Simulation summary

formula & system & functional & remark & electron-impact TICS at 10 eV [Å²] & electron-impact TICS at 12 eV [Å²] & electron-impact TICS at 15 eV [Å²] & electron-impact TICS at 20 eV [Å²] & electron-impact TICS at 30 eV [Å²] & electron-impact TICS at 50 eV [Å²] \\
\hline
gaseous InH2(NMe2) & name: (dimethylamido)dihydridoindium & binary-encounter-Bethe (BEB) theory on G0W0 levels//ωB97X-D3(BJ) & not checked against measurements & 0.357 & 1.01 & 2.49 & 5.55 & 9.82 & 13.3 \\